Simulation summary

| crystal | space group | case | theory | remark | a_iso(¹¹⁹Sn) [MHz] | axial hyperfine parameter b(¹¹⁹Sn) in A∥ = a + 2b [MHz] |
|---|---|---|---|---|---|---|
| rutile SnO₂ | P4₂/mnm | Sn vacancy, charge -2, spin 1, about Ci symmetry, nucleus: Sn with 6 O at 1.96 to 2.10 Å, 3.83 Å from the atom with the most spin, mean of 2 alike | DD-PBE0 on HSE06 geometries | this charge is never the stable one; the isotropic part lacks core polarization | 7.63 | -0.23 |